| crystal | symmetry | case | method | remark | result |
|---|---|---|---|---|---|
| ZnRuMn2N | P4/mmm | neutral vacant ruthenium site (VRu), calculated in a cell of 40 atoms | r²SCAN+rVV10 | - | density of states within about 0.4 eV of the Fermi energy 0.489 states/eV per atom; net spin magnetisation per cell 0.000 μB; largest on-site spin moment 3.223 μB |
| SnAl3Pt4Y2 | C222 | iridium incorporated on the platinum sublattice (IrPt) (site 1 of 3), 1 of 12 replaced | DFT-HSE06 | - | density of states within about 0.4 eV of the Fermi energy 0.327 states/eV per atom |
| Ag2K3F7 | Ccce | zinc incorporated on the silver sublattice (ZnAg), 1 of 4 replaced | DFT-r2SCAN | - | density of states within about 0.4 eV of the Fermi energy 0.234 states/eV per atom |
| 1T-niobium disulfide | - | - | rev-vdW-DF2 | - | density of states within about 0.4 eV of the Fermi energy 0.518 states/eV per atom |
| Al3PtIrMo3 | R3 | neutral vacant iridium site (VIr), calculated in a cell of 32 atoms | DFT-HSE06 | - | density of states within about 0.4 eV of the Fermi energy 0.503 states/eV per atom |
| Al2Pt4LaMg | R-3m | - | r²SCAN+SOC | - | density of states within about 0.4 eV of the Fermi energy 0.343 states/eV per atom |
| ZnCuNiZr | F-43m | neutral vacant copper site (VCu), calculated in a cell of 32 atoms | r²SCAN-L | - | density of states within about 0.4 eV of the Fermi energy 0.730 states/eV per atom |
| super-Cmcm indium antimonide | - | manganese incorporated on the indium sublattice (MnIn) (site 2 of 2), 1 of 12 replaced | AM05 | - | density of states within about 0.4 eV of the Fermi energy 0.386 states/eV per atom; spin polarisation in the vicinity of the Fermi level -1.75 %; net spin magnetisation per cell 4.131 μB; largest on-site spin moment 3.961 μB |
| FeZr3N | Cmcm | gallium incorporated on the iron sublattice (GaFe), 1 of 6 replaced | DFT (LDA) | - | density of states within about 0.4 eV of the Fermi energy 0.774 states/eV per atom |
| Sc10TaGe5 | Amm2 | far pair | DFT-HSE06 | - | density of states within about 0.4 eV of the Fermi energy 0.529 states/eV per atom |
| Ta2Mo | P4/mmm | - | r²SCAN+D3(BJ)-ATM | - | density of states within about 0.4 eV of the Fermi energy 0.905 states/eV per atom |
| Zn6Pd5 | C2/m | silver incorporated on the palladium sublattice (AgPd) (site 3 of 3), 1 of 15 replaced | HSEsol | - | density of states within about 0.4 eV of the Fermi energy 0.249 states/eV per atom |
| AlAuCa | P4/nmm | lead incorporated on the aluminum sublattice (PbAl), 1 of 8 replaced | DFT-r2SCAN | - | density of states within about 0.4 eV of the Fermi energy 0.412 states/eV per atom |
| GaCu3Cd2 | P6_3/mmc | - | DFT-PBEsol | doubtful | density of states within about 0.4 eV of the Fermi energy 0.190 states/eV per atom |
| MoTiS2Se2 | P3m1 | phosphorus incorporated on the sulfur sublattice (PS) (next to 3 Ti), 1 of 8 replaced | r²SCAN+D3(BJ) | - | density of states within about 0.4 eV of the Fermi energy 0.194 states/eV per atom |
| CuRu5Mo2 | Amm2 | - | DFT-HSE06 | - | density of states within about 0.4 eV of the Fermi energy 0.559 states/eV per atom |
| Ba2YAg3Bi4 | P-4m2 | neutral Bi-on-Ag antisite (4-fold site), 30-atom cell | DFT-PBEsol | - | density of states within about 0.4 eV of the Fermi energy 0.344 states/eV per atom |
| Co3Ir6ScZr2 | C2/m | - | DFT-r2SCAN | - | density of states within about 0.4 eV of the Fermi energy 0.790 states/eV per atom; spin polarisation in the vicinity of the Fermi level -15.63 %; G_Hill 97.03 GPa; Young's modulus (Voigt–Reuss–Hill average) 253.8 GPa; largest on-site spin moment 2.071 μB; Poisson's ratio νH in the Hill approximation 0.308 |
| GaRh9W2 | P4/mmm | tantalum incorporated on the tungsten sublattice (TaW), 1 of 8 replaced | r²SCAN+SOC | - | density of states within about 0.4 eV of the Fermi energy 0.658 states/eV per atom |
| InMo4GeC2 | P-6m2 | nitrogen incorporated on the carbon sublattice (NC), 1 of 8 replaced | DFT-HSE06 | - | density of states within about 0.4 eV of the Fermi energy 0.450 states/eV per atom |
| NbHf2Te6 | - | neutral vacant tellurium site (VTe) (next to 1 Hf and 2 Nb) in a sheet, calculated in a cell of 27 atoms | DFT-PBEsol | - | density of states within about 0.4 eV of the Fermi energy 0.453 states/eV per atom |
| Al4AgLaGe2 | R-3m | - | WC | - | density of states within about 0.4 eV of the Fermi energy 0.265 states/eV per atom |
| Cu5Mo | R-3c | neutral vacant copper site (VCu) (next to 10 Cu and 2 Mo), calculated in a cell of 36 atoms | DFT-r2SCAN | - | density of states within about 0.4 eV of the Fermi energy 0.745 states/eV per atom |
| Sc2GeTe | R-3m | neutral scandium on the germanium site (ScGe), calculated in a cell of 28 atoms | DFT-PBEsol | - | density of states within about 0.4 eV of the Fermi energy 0.512 states/eV per atom |